We ran r2SCAN+rVV10 on Pb3CdTe4 in Amm2 and found that its density is 7.825 g/cm^3, its mean nearest-neighbor separation is 2.993 Å, its unit-cell parameter a is 9.191 Å, its lattice parameter b is 4.436 Å, its length of lattice vector c is 12.95 Å and its mean Te-site bond distance (CN = 5) is 3.161 Å.
When CoNi5 in P4/mmm (+1.5% equibiaxial strain in (001)) is calculated with PET-OMat-S (machine-learned potential), the atomic volume is 10.9 Å3/atom.
When Sn2Ge5Se3Te4 in Cm is calculated with vdW-DF-cx (remark: doubtful: it includes the strain energy of another functional's geometry), the formation enthalpy is -0.21 eV/atom.
When TaGeAs in P4/nmm is calculated with GGA-PBEsol, the atomic volume is 16.6 Å3/atom.
We ran PET-MAD-S 1.6 (machine-learned potential) on MgZn4S3Se2 in I-4m2 (at the lattice parameters of CdZn4S3Se2) and found that its shear modulus (VRH average) is 28.24 GPa, its E_Hill is 73.29 GPa, its c11 is 107.4 GPa, its c12 is 24.48 GPa, its c13 is 48.20 GPa and its c33 is 86.57 GPa.
When TaCu in P4/mmm is calculated with GGA-PBEsol, the atomic volume is 14.6 Å3/atom.
When Hf3TiSe8 in R-3m is calculated with rSCAN (remark: doubtful: it includes the strain energy of another functional's geometry), the formation enthalpy is -1.48 eV/atom.
When PdS6Br2 in P-1 is calculated with DFT-LDA, the calculated smallest valence-to-conduction band gap at the same k-point is 0.819 eV.
When Ge4Sn2S3Te3 in P3m1 is calculated with PET-OMAD-S (machine-learned potential) (remark: without LO-TO splitting), the highest phonon wavenumber at q = 0 (without LO–TO splitting) is 224 1/cm.
We ran rev-vdW-DF2 on Ga2TeSe in P-3m1 (pressure: 4 GPa) and found that its atomic volume is 25.1 Å3/atom.
When cadmium carbodiimide (CdCN2) in R-3m is calculated with rev-vdW-DF2 (remark: doubtful), the hole effective mass (harmonic mean over directions) is 0.782 m0.
When W3Se5Te in Cm is calculated with r2SCAN+D3(BJ) (remark: doubtful: it includes the strain energy of another functional's geometry), the formation enthalpy is -0.51 eV/atom.
We ran r2SCAN meta-GGA on Rh5Al3 in Cmmm and found that its atomic volume is 13.5 Å3/atom.
We ran r2SCAN+SOC on SrGeTe2 in P4/mmm (remark: doubtful: it includes the strain energy of another functional's geometry) and found that its formation enthalpy is -0.88 eV/atom.
When CaWO3 in Imma is calculated with SevenNet-0 (machine-learned potential), the bulk modulus is 150 GPa.
We ran PBEsol+DMFT on Co3Ni in I4/mmm (+2% uniaxial strain along [110]) and found that its calculated band gap Eg is 0.00 eV.
We ran DFT-LDA on Y2WCo2 in Immm and found that its density of states within about 0.2 eV of the Fermi energy is 0.882 states/eV per atom.
We ran DFT-LDA on Au3NbSe3Te in R3m and found that its formation enthalpy is -0.25 eV/atom.
When Y6As5S in C2/m (+1% equibiaxial strain in (001)) is calculated with GGA-PBEsol, the atomic volume is 23.5 Å3/atom.
When Cr4MgGa in P4/nmm (at the lattice parameters of Cr4AlGa) is calculated with r2SCAN+rVV10 (remark: doubtful: the cells may be in different spin or electronic states, so their differences needn't come from the stated change), the density of states within about 0.4 eV of the Fermi energy is 0.360 states/eV per atom.
When Ba2HfBiO6 in P-1 (under biaxial strain of -2.4% in the (010) plane, other dimensions fixed) is calculated with GGA-PBEsol, the density of states within about 0.2 eV of the Fermi energy is 0.239 states/eV per atom, the strain energy is 18.70 meV per atom and the mean in-plane stress (negative in compression) is -8.179 GPa.
When Ir2PtNi in Cmcm is calculated with MACE-MPA-0 (machine-learned potential), the elastic Debye temperature θD is 352.3 K.
We ran GGA-PBEsol on Ag2CaGe in Fm-3m and found that its atomic volume is 19.2 Å3/atom.
When RuBi2 in C2/m is calculated with HSE06 hybrid DFT, the formation enthalpy is 0.07 eV/atom.